First-principles data

pristine NiSi(010) in the Pnma setting with b as the smallest lattice parameter, N atom (bonded to C and Ta) of intact adsorbed Ta(NtBu)(NEt2)3, coverage 0.44 per nm²; r2SCAN on r2SCAN+rVV10 geometries (remark: the thin slab distorts; the surface is metastable, as it has a lower form; a charge-transfer final state, so the main line may lie higher); Bader atomic charge q(N) in the core-hole final state, hole charge counted -1.14 e; Bader electron gain ΔN of the adsorbate in response to core ionization (overestimates the transferred charge) 0.59
O interstitial at the SiO<sub>2</sub>/Si<sub>0.75</sub>Ge<sub>0.25</sub>(001) interface (Si<sub>0.75</sub>Ge<sub>0.25</sub> strained to Si), 0.1 Å into the Si0.75Ge0.25 from interface 1, bonded to 2 Si at charge 0, bonded to 2 Si at charge -2; HISS (remark: one site in one model; a metastable level in HSE06; its rebonding leaves an atom further out short of a bond; the same calculation in HSE06 missed its lab check); Fermi level position above the Si<sub>0.75</sub>Ge<sub>0.25</sub> VBM where the stable charge state changes between -1 and -2 1.14 eV
the aqueous conversion of [Zr(H3SiO4)2(OH)3(H2O)]⁻ (distorted octahedral, singlet, ligand bound by 2 O, protonated at O ×6) to [Zr(H3SiO4)2(OH)3]⁻ (trigonal bipyramidal, singlet, ligand bound by 2 O, protonated at O ×6), balanced by liquid water; ligand, in any protonation state: silicate; r2SCAN-D4/SMD//B3LYP-D4 with no outer waters (remark: not checked against measurements); ΔG⦵ at 25 °C 4.4 kJ/mol
amorphous In-Ga-Zn oxide (In:Ga:Zn = 1:4:1), O atom (bonded to 1 In and 3 Ga; to 3 Ga without the defect; 3.89 Å from the defect) at an O vacancy (charge +2; the missing O was bonded to 1 In, 1 Ga and 1 Zn; nearest metals Ga at 2.0 Å, Zn at 2.3 Å, In at 2.8 Å, Ga at 3.1 Å and Zn at 3.1 Å); r2SCAN (remark: such values missed their lab check; a learned potential made the glass; includes a lasting rearrangement of the glass; the sign means little, as η is near 1); ¹⁷O quadrupole coupling C_Q (eQV_zz/h) -4.36 MHz; EFG tensor asymmetry 0.95
amorphous In-Ga oxide (In:Ga = 1:5), O atom (bonded to 1 In and 2 Ga; 2.37 Å from the defect) at interstitial H (charge +1; as a hydroxyl; nearest metals Ga at 2.5 Å, In at 2.6 Å, Ga at 2.6 Å, Ga at 2.7 Å and In at 2.8 Å); r2SCAN (remark: not checked against measurements; a learned potential made the glass; without the cell's charged background, about 0.2 eV higher per unit of positive charge; with the core hole its sign may differ); initial-state contribution to the O 1s binding energy shift from the average over O atoms in the defect-free film 0.42 eV; initial-state ΔBE(O 1s) vs. the same atom without the defect 0.17 eV
HF-induced cleavage of the Si-C bond of SiF<sub>3</sub>-CH<sub>2</sub>NH<sub>2</sub> in water (cluster model of an as-deposited or plasma-treated low-k film), 3 further explicit waters, etchant at 1 mol/L, associative path; ωB97M-V/SMD//B3LYP-D4 (remark: this method missed its lab check); relative Gibbs energy of the pre-reactive complex (25 °C, separated reactants as zero) -1.4 kJ/mol; Gibbs energy of activation for TS1 measured from the separated reactants (Si-O formation and H transfer, 25 °C) 19.2 kJ/mol; G(first intermediate, adduct) − G(separated reactants) at 25 °C -50.1 kJ/mol; ΔG‡ of TS2 measured from the separated reactants at 25 °C (Si–F formation with 3 H transfers) -11.3 kJ/mol; relative Gibbs energy of the adduct INT2 (25 °C, separated reactants as zero) -59.0 kJ/mol; G<sub>rel</sub>(TS3) referenced to separated reactants, Si-C bond cleavage plus H transfer, 25 °C 46.8 kJ/mol
Rh(100) + 0.9 F/nm² (adsorbed on the bare surface), 1.15 nm² cell; r2SCAN+rVV10 (remark: its electronic state is in doubt); number of broken back bonds per cell 0
monoclinic arsenic triselenide, substitutional Au impurity at the As site (AuAs), on the 4e site with 3 Se neighbours at a mean 2.43 Å; r2SCAN+rVV10; d<sub>NN</sub>(Au–Se) at q = +2 2.43 Å; Au off-site displacement, q = +2 1.65 Å; d<sub>NN</sub>(Au–Se) at q = +1 2.47 Å; Au off-site displacement, q = +1 0.41 Å; d<sub>NN</sub>(Au–Se) at q = 0 2.41 Å; Au off-site displacement, q = 0 0.96 Å
bare W(110), ordered monolayer of the carboxylic acid C13H26O2 (R-COOH → RCOO* + ½ H2, R = dodecyl); BEEF-vdW on rev-vdW-DF2 geometries (remark: this kind of calculation missed its lab check; at one density or more, a carboxylate has bent over, and binds through its carbon too; at one density or more, a packing with broken molecules is lower, so the layer may not last); packing density with the lowest energy per molecule among 3.54, 4.04 and 4.72 4.04 molecules/nm²
Li/Si co-substituted AlN in the layered hexagonal phase, kept flat, with cation-site fractions of 4.17% and 8.33%, respectively, stress-free, one quasi-random Al42Si4Li2N48 cell; r2SCAN+rVV10 (remark: not checked against measurements); lattice parameter a 3.281 Å; lattice constant c 4.120 Å
cobalt (P6<sub>3</sub>/mmc, hexagonal), in hydrostatic tension; PBEsol (remark: past the first instability in PBEsol); hydrostatic stress σ<sub>h</sub> (tension positive) at 8% average linear strain 32.3 GPa; hydrostatic stress σ<sub>h</sub> (tension positive) at 10% average linear strain 35.1 GPa; hydrostatic stress σ<sub>h</sub> (tension positive) at 12% average linear strain 36.6 GPa; hydrostatic stress σ<sub>h</sub> (tension positive) at 14% average linear strain 37.3 GPa; hydrostatic stress σ<sub>h</sub> (tension positive) at 16% average linear strain 37.2 GPa; hydrostatic stress σ<sub>h</sub> (tension positive) at 18% average linear strain 36.7 GPa
gaseous VPhCl3, name: trichloro(phenyl)vanadium; binary-encounter-Bethe (BEB) theory on G0W0 levels//ωB97X-D3(BJ) (remark: not checked against measurements); Maxwellian electron-impact ionization rate coefficient at T<sub>e</sub> = 2 eV 6.7e-16 m³/s; Maxwellian electron-impact ionization rate coefficient at T<sub>e</sub> = 3 eV 5.7e-15 m³/s; Maxwellian electron-impact ionization rate coefficient at T<sub>e</sub> = 5 eV 3.8e-14 m³/s; Maxwellian electron-impact ionization rate coefficient at T<sub>e</sub> = 10 eV 1.9e-13 m³/s
polar orthorhombic (Pca21) HfO2 with La on 3.12% of the cation sites, Y on 3.12% of the cation sites and compensating vacancies on 1.56% of the O sites, stress-free, one quasi-random Hf30LaYO63 cell, uniform polarization reversal with the polar and spacer layers swapping roles; PBEsol (remark: not checked against measurements; another path to the same state is lower); ferroelectric switching barrier 89.9 meV per formula unit
wurtzite zinc oxide, defect pair of a substitutional Li impurity at the Zn site and a substitutional Ag impurity at the Zn site (LiZn–AgZn), charge -1, spin 1/2, about Cs symmetry; r2SCAN on HSE06 geometries; combined contribution of all silver atoms to the net spin magnetisation 0.37 electrons; combined contribution of all lithium atoms to the net spin magnetisation 0.00 electrons; combined contribution of all oxygen atoms to the net spin magnetisation 0.59 electrons; combined contribution of all zinc atoms to the net spin magnetisation 0.04 electrons
silicon vacancy close to the Si(001)/Al<sub>2</sub>O<sub>3</sub> interface, 1.8 Å into the Si from interface 2, the lower (001) face of Si against Al2O3, at a site bonded to 4 Si; TASK (remark: one site in one model; the defect moves or rebonds away from this site; includes a wider rearrangement of the stack; not converged with the cell's size; the same calculation in HSE06 missed its lab check); effective correlation energy U_eff at charge state +1 -1.79 eV
single Nb atom adsorbed on Al(100); r2SCAN+rVV10 (remark: this method missed its lab check on metal adatoms; probably depends on the cell's size; functionals disagree on its spin; one such structure, met by chance); adsorption energy referenced to the free atom, for the incorporated or reconstructed state -6.643 eV